In₃Ag₅O₄ in P2 was studied in DFT-r2SCAN, where its average Ag-site bond length (2 nearest neighbors) equals 2.094 Å.